a Ga dangling bond with three N back-bonds and added SH near the SiO₂ interface on the polar faces of GaN (0.7 Å into the GaN from interface 1, the Ga face, (0001), of GaN against SiO2) was studied in HISS (remark: one site in one model; the site was built around H, so may be tight; a lower structure may be missing; a nearby site is lower; a lower state of another sort isn't counted; its depth differs with its charge; not checked against measurements), where its EB vs. free SH radical, positive if bound, constant charge +1 equals 0.63 eV.
a Si dangling bond (backed by two Si and one O) with added SH near the interface of SiO2 on Si0.75Ge0.25(001) strained to Si (0.8 Å into the Si0.75Ge0.25 from interface 2) was studied in HISS (remark: one site in one model; the site was built around H, so may be tight; a lower structure may be missing; not checked against measurements), where its EB vs. free SH radical, positive if bound, constant charge 0 equals 1.40 eV, its Eb (positive = bound) vs. free SH radical, EF = E_VBM of Si₀.₇₅Ge₀.₂₅ equals 0.98 eV, its SH binding energy vs. the free radical, positive when bound, EF at Si₀.₇₅Ge₀.₂₅ mid-gap equals 1.40 eV and its binding energy of SH (positive for bound) referenced to the free SH radical, EF at the conduction-band minimum of Si₀.₇₅Ge₀.₂₅ equals 1.40 eV.